Simulation summary

YWN3 [C2/m]
functional: DFT (r2SCAN)
nearest neighbours (W–N): 1.80 Å
nearest neighbours (Y–N): 2.35 Å

C$_8$H$_{16}$Ba$_2$O$_{14}$ [#2]
functional: r2SCAN+rVV10
nearest neighbours (H–O): 0.98 Å
nearest neighbours (H–C): 1.09 Å
nearest neighbours (C–O): 1.25 Å
nearest neighbours (Ba–O): 2.75 Å

C$_8$H$_5$N$_4$NaO$_4$ [#2]
functional: r2SCAN+rVV10
nearest neighbours (O–H): 0.97 Å
nearest neighbours (N–H): 1.03 Å
nearest neighbours (C–N): 1.16 Å
nearest neighbours (C–O): 1.21 Å
nearest neighbours (C–C): 1.39 Å
nearest neighbours (Na–O): 2.36 Å

Rh$_4$ZnAl$_3$ [#47]
functional: DFT (r2SCAN)
nearest neighbours (Rh–Al): 2.54 Å
nearest neighbours (Rh–Zn): 2.58 Å

La2Pt4P3 [I-4m2]
functional: DFT (r2SCAN)
nearest neighbours (Pt–P): 2.35 Å
nearest neighbours (La–P): 3.15 Å

Al$_2$Se$_2$BrCl [#8]
functional: r2SCAN+rVV10
nearest neighbours (Al–Cl): 2.10 Å
nearest neighbours (Al–Br): 2.25 Å
nearest neighbours (Al–Se): 2.42 Å

NaInSnCl$_4$ [#11]
functional: r2SCAN+rVV10
nearest neighbours (Sn–Cl): 2.49 Å
nearest neighbours (Na–Cl): 2.59 Å
nearest neighbours (In–Cl): 2.71 Å

CsCoRhSe$_3$ [#11]
functional: r2SCAN+rVV10
nearest neighbours (Co–Se): 2.35 Å
nearest neighbours (Rh–Se): 2.46 Å
nearest neighbours (Cs–Se): 3.52 Å

C$_5$H$_9$N$_2$O$_8$Y [#20]
functional: r2SCAN+rVV10
nearest neighbours (N–H): 1.02 Å
nearest neighbours (H–C): 1.09 Å
nearest neighbours (C–O): 1.25 Å
nearest neighbours (Y–O): 2.28 Å

K$_3$SnGe$_2$Br$_9$ [#164]
functional: r2SCAN+rVV10
nearest neighbours (Ge–Br): 2.69 Å
nearest neighbours (Sn–Br): 2.87 Å
nearest neighbours (K–Br): 3.54 Å

La$_2$Ag$_7$Al$_3$ [#10]
functional: DFT (r2SCAN)
nearest neighbours (Ag–Al): 2.71 Å
nearest neighbours (La–Ag): 3.17 Å

ordered RbTe$_{0.5}$Se$_{0.5}$ [#62]
functional: r2SCAN+rVV10
nearest neighbours (Te–Se): 2.89 Å
nearest neighbours (Rb–Se): 3.37 Å